Simulation summary

Within r2SCAN meta-GGA, orthorhombic Ti2Pd2GaSb [Ama2, #40] (under 5 GPa pressure) is found to have a first-shell Ti bond distance (max.) of 3.069 Å and a volumetric strain of -3.370 %.